{"compound": "(0001) LaF3", "system": "ligand transfer F* + B(CH3)3 → CH3* + BF(CH3)2, which hands CH3 to a top La atom (originally bonded to 9 F), simulation cell with a 1.33 nm² cross-section parallel to the surface", "method": "r2SCAN+rVV10", "product-state length of the new C-La bond [Å]": 2.76}